Calculated properties

Calculations on ZnTiHf (space group P4/nmm, no. 129) with GGA-PBEsol yield an elastic constant C<sub>33</sub> of 147.7 GPa, an elastic constant C<sub>44</sub> of 30.05 GPa and a ν<sub>VRH</sub> of 0.402.
Calculations on SnCd<sub>2</sub>S<sub>4</sub> (space group I-42m, no. 121) with GGA-PBEsol yield an elastic constant C<sub>33</sub> of 39.55 GPa, an elastic constant C<sub>44</sub> of 21.81 GPa, a highest phonon frequency at q = 0 for the cell used in the calculation of 341.4 cm-1, a ν<sub>VRH</sub> of 0.293, a longitudinal wave velocity of the polycrystalline aggregate of 3.213 km s⁻¹ and a polycrystalline shear wave velocity of 1.738 km s⁻¹.
Calculations on Pd<sub>3</sub>ZrSi<sub>2</sub> (space group P6/mmm, no. 191) with r²SCAN yield an elastic constant C<sub>33</sub> of 301.2 GPa, an elastic constant C<sub>44</sub> of 59.91 GPa, a ν<sub>VRH</sub> of 0.372, a longitudinal wave velocity of the polycrystalline aggregate of 5.386 km s⁻¹, a polycrystalline shear wave velocity of 2.434 km s⁻¹ and a Debye temperature Θ<sub>D</sub> from the average sound velocity of 324.8 K.
With HSE, we obtain for Cu<sub>2</sub>PbSrSb<sub>2</sub> (space group P-3m1, no. 164) an elastic constant C<sub>33</sub> of 63.26 GPa, an elastic constant C<sub>44</sub> of 30.56 GPa, a ν<sub>VRH</sub> of 0.255, a longitudinal wave velocity of the polycrystalline aggregate of 3.618 km s⁻¹, a polycrystalline shear wave velocity of 2.075 km s⁻¹ and a Debye temperature Θ<sub>D</sub> from the average sound velocity of 232.8 K.
With GGA-PBEsol, we obtain for Pd<sub>4</sub>Rh<sub>2</sub>La (space group I4/mmm, no. 139) an elastic constant C<sub>33</sub> of 291.0 GPa, an elastic constant C<sub>44</sub> of 53.91 GPa, a ν<sub>VRH</sub> of 0.359, a longitudinal wave velocity of the polycrystalline aggregate of 4.727 km s⁻¹, a polycrystalline shear wave velocity of 2.216 km s⁻¹ and a Debye temperature Θ<sub>D</sub> from the average sound velocity of 291.2 K.
Calculations on t-ZrO<sub>2</sub> with r²SCAN yield an elastic constant C<sub>33</sub> of 309.8 GPa, an elastic constant C<sub>44</sub> of 29.89 GPa, a ν<sub>VRH</sub> of 0.331, a longitudinal wave velocity of the polycrystalline aggregate of 6.948 km s⁻¹, a polycrystalline shear wave velocity of 3.495 km s⁻¹ and a Debye temperature Θ<sub>D</sub> from the average sound velocity of 519.9 K. Measurements on ZrO2 (P42/nmc) find a Poisson's ratio of 0.32 (tetragonal, ceramic). Measurements on ZrO2 (phase not stated) find a longitudinal speed of sound of 7020 m/s (ceramic, sample density 5.70 g/cm3) and a transverse speed of sound of 3660 m/s (ceramic, sample density 5.70 g/cm3).
With HISS, we obtain for AlFe<sub>4</sub>VSi<sub>2</sub> (space group R-3m, no. 166) an elastic constant C<sub>33</sub> of 578.9 GPa, an elastic constant C<sub>44</sub> of 211.4 GPa, a ν<sub>VRH</sub> of 0.206, a longitudinal wave velocity of the polycrystalline aggregate of 8.958 km s⁻¹, a polycrystalline shear wave velocity of 5.454 km s⁻¹ and a Debye temperature Θ<sub>D</sub> from the average sound velocity of 823.7 K.
Calculations on ReSTe (space group P-6m2, no. 187) with r2SCAN+rVV10 yield an elastic constant C<sub>33</sub> of 50.15 GPa, an elastic constant C<sub>44</sub> of 17.21 GPa and a ν<sub>VRH</sub> of 0.341.
Calculations on Al<sub>3</sub>ZnBa (space group I4mm, no. 107) with HSE yield an elastic constant C<sub>33</sub> of 92.40 GPa, an elastic constant C<sub>44</sub> of 54.32 GPa, a ν<sub>VRH</sub> of 0.183, a longitudinal wave velocity of the polycrystalline aggregate of 5.178 km s⁻¹, a polycrystalline shear wave velocity of 3.226 km s⁻¹ and a Debye temperature Θ<sub>D</sub> from the average sound velocity of 373.2 K.
Calculations on ordered Cd<sub>0.25</sub>Zn<sub>0.75</sub>O (space group P-4m2, no. 115) with GGA-PBEsol yield an elastic constant C<sub>33</sub> of 160.8 GPa, an elastic constant C<sub>44</sub> of 43.74 GPa, a ν<sub>VRH</sub> of 0.393, a longitudinal wave velocity of the polycrystalline aggregate of 5.366 km s⁻¹, a polycrystalline shear wave velocity of 2.251 km s⁻¹ and a Debye temperature Θ<sub>D</sub> from the average sound velocity of 324.7 K.
Calculations on Be<sub>2</sub>LiKP<sub>2</sub> (space group P-3m1, no. 164) with GGA-PBEsol yield an elastic constant C<sub>33</sub> of 44.30 GPa, an elastic constant C<sub>44</sub> of 27.14 GPa, a ν<sub>VRH</sub> of 0.188, a longitudinal wave velocity of the polycrystalline aggregate of 6.990 km s⁻¹, a polycrystalline shear wave velocity of 4.335 km s⁻¹ and a Debye temperature Θ<sub>D</sub> from the average sound velocity of 558.3 K.
With HSE, we obtain for Sn<sub>2</sub>Hg<sub>2</sub>CaSr (space group P3m1, no. 156) an elastic constant C<sub>33</sub> of 54.76 GPa, an elastic constant C<sub>44</sub> of 36.42 GPa, a ν<sub>VRH</sub> of 0.227, a longitudinal wave velocity of the polycrystalline aggregate of 3.292 km s⁻¹, a polycrystalline shear wave velocity of 1.956 km s⁻¹ and a Debye temperature Θ<sub>D</sub> from the average sound velocity of 213.0 K.
With GGA-PBEsol, we obtain for MgBaNF (space group P4/nmm, no. 129) an elastic constant C<sub>33</sub> of 123.6 GPa, an elastic constant C<sub>44</sub> of 5.85 GPa and a ν<sub>VRH</sub> of 0.346.
With GGA-PBEsol, we obtain for NiInSn (space group I4/mmm) an elastic constant C<sub>33</sub> of 193.9 GPa, an elastic constant C<sub>44</sub> of 37.42 GPa, a ν<sub>VRH</sub> of 0.296, a longitudinal wave velocity of the polycrystalline aggregate of 4.099 km s⁻¹, a polycrystalline shear wave velocity of 2.205 km s⁻¹ and a Debye temperature Θ<sub>D</sub> from the average sound velocity of 274.4 K.
Calculations on PbIn<sub>2</sub>CdO<sub>6</sub> (space group R3, no. 146) with GGA-PBEsol yield an elastic constant C<sub>33</sub> of 177.0 GPa, an elastic constant C<sub>44</sub> of 46.94 GPa, a ν<sub>VRH</sub> of 0.343, a longitudinal wave velocity of the polycrystalline aggregate of 5.151 km s⁻¹, a polycrystalline shear wave velocity of 2.516 km s⁻¹ and a Debye temperature Θ<sub>D</sub> from the average sound velocity of 355.1 K.
Calculations on HgRb<sub>2</sub>SiSe<sub>4</sub> (space group I-42m, no. 121) with GGA-PBEsol yield an elastic constant C<sub>33</sub> of 70.78 GPa, an elastic constant C<sub>44</sub> of 6.17 GPa, a ν<sub>VRH</sub> of 0.307, a longitudinal wave velocity of the polycrystalline aggregate of 2.618 km s⁻¹, a polycrystalline shear wave velocity of 1.382 km s⁻¹ and a Debye temperature Θ<sub>D</sub> from the average sound velocity of 150.5 K.